compound	space group	method	theoretical density [g/cm^3]	decomposition energy (negative if stable) [meV/atom]	cohesion energy [eV per atom]	DOS at EF [per eV per atom]
CaPd3Sn2	C2/m	r2SCAN	8.05	36	4.13	0.46